compound, symmetry, system, theory, remark, result
a-InGaZnO4 cooled at a rate of 3 × 10¹² K/s, -, "O atom (bonded to 1 In, 1 Ga and 2 Zn at 1.94 to 2.15 Å), defect-free, quenched sample 3", r²SCAN with semicore states, such values missed their lab check; a learned potential made the glass, quadrupole coupling C_Q of ¹⁷O 2.83 MHz
(0001) surface of β-Si3N4 with NH2 and NH coverages of 6.0 and 6.0 nm⁻², -, "Br atom (bonded to Br, and to N of the surface; accepting an H bond from N) of intact adsorbed Br2, coverage 0.67 per nm²", r²SCAN ΔSCF on r²SCAN+rVV10 geometries, "not checked against measurements; less sure, as electrons probably drifted into a level that the hole pulls down", core-level Br 3d5/2 binding-energy shift (relative to Br bonded to Br in gaseous Br2) -3.64 eV; final-state (screening) part of the Br 3d5/2 shift (relative to Br bonded to Br in gaseous Br2) -2.07 eV
alpha-quartz silicon dioxide, "P3221, No. 154", "B-Ge pair (BSi–GeSi), charge 0, spin 1/2, about C1 symmetry, nucleus: Si with 4 O at 1.61 to 1.62 Å, 4.35 Å from the atom with the most spin", DFT-HSE06, -, net spin on the atom (in its Voronoi cell) 0.000 electrons
surface-bound CH2NH on (10-11)-oriented hexagonal MoSi2 with silicon termination, -, -, optB88-vdW//rev-vdW-DF2, the same calculation in rev-vdW-DF2 missed its lab check, "adsorption energy (negative if bound) -2.11 eV; formation energy (against CH4(g), NH3(g) and H2(g)) 0.24 eV"
isolated system of one neutral sulfur atom and one neutral lutetium atom, -, "lowest electronic state found, head-on collision, by centre-of-mass energy", scalar-relativistic Hartree-Fock, not checked against measurements, distance of closest approach (at 1 eV) 1.808 Å; distance of closest approach (at 3 eV) 1.739 Å; distance of closest approach (at 10 eV) 1.581 Å; distance of closest approach (at 30 eV) 1.344 Å; distance of closest approach (at 100 eV) 1.053 Å; distance of closest approach (at 300 eV) 0.810 Å
a-HfO2 (6.7 OH/nm²), -, "reaction O-H* + Hf(OtBu)4 → O-Hf(OtBu)3* + tBuOH (Hf(OtBu)4 = tetrakis(tert-butoxo)hafnium) at a full inhibitor layer of aniline (bound by aniline + OH* → C6H6N* + H2O; 4.2 per nm²), 1.19 nm² cell, gas at 10 Pa", transition-state theory on ωB97M-V//r²SCAN+rVV10, "not checked against measurements; a surface atom is drawn up, over an unknown barrier; an unconfirmed saddle; crowded by its periodic images; one patch of a glass that a learned potential made; with estimated vibrations", Arrhenius activation energy of the reaction from the adsorbed state (250 °C) 2.26 eV; log10 of the rate constant of the reaction from the adsorbed state in s⁻¹ (250 °C) -13.0
the reaction CCCC* → 2 C2* on Al-terminated Al3Ti(110), -, -, optB88-vdW//rev-vdW-DF2, the same calculation in rev-vdW-DF2 missed its lab check, activation barrier from the adsorbed reactant 0.82 eV
bare Ru(0001), -, "reaction Ti(NMe2)4 → C8H23N4Ti* + H* (by C-H scission; Ti(NMe2)4 = tetrakis(dimethylamido)titanium) at a full inhibitor layer of butanethiol (bound by BuSH → C4H9S* + ½ H2; 5.7 per nm²), less one molecule per cell,, 1.57 nm² cell, gas at 10 Pa", transition-state theory on r²SCAN+rVV10, "not checked against measurements; a product has no bond to the surface, and might desorb; an unconfirmed saddle; assumes that the H is carried off; with estimated vibrations", "log10 of the net rate per site in s⁻¹, ignoring competing reactions (150 °C) -24.0; log10 of the net rate per site in s⁻¹, ignoring competing reactions (250 °C) -20.8; log10 of the net rate per site in s⁻¹, ignoring competing reactions (350 °C) -18.5"